Crystal; Space group; Theory; Remark; E_f [eV/atom]
TiNi2Al5; Cm; GGA-PBEsol; -; -0.36
brownmillerite Ba2In2O5; -; MACE-MPA-0 (machine-learned potential); -; -2.19
rhombohedral Cu5Ge (copper germanide); R32; optB88-vdW; -; 0.03
tetragonal MgScAlTe4 (magnesium scandium aluminum telluride); I-4; r²SCAN; -; -0.90
monoclinic intermetallic BaCaMn4Bi4; Pm; HSE; "not the ground state; doubtful: it includes the strain energy of another functional's geometry"; -0.25
Na2AgF3; P-3m1; PET-MAD-S 1.6+D3(BJ) (machine-learned potential); -; -2.39
cubic MnFe2Si (manganese iron silicide); Fm-3m; GGA-PBEsol; -; -0.42
tetragonal intermetallic RuRhCo2Al4; I4/mmm; GGA-PBEsol; -; -0.75
cubic intermetallic HfAuAg4; F-43m; GGA-PBEsol; -; 0.03
monoclinic intermetallic Ru3Ni2Al5; P2/m; DFT-LDA; doubtful: it includes the strain energy of another functional's geometry; -0.70
UIrSb; F-43m; BEEF-vdW; -; -0.48
cubic Sr2ZrNbO6 (strontium zirconium niobium oxide); Fm-3m; r²SCAN; -; -3.30